Computed values

When Sc2TiAlC (space group P4/mmm) is calculated with hybrid DFT (HSE06), the calculated E_gap is 0.0 eV.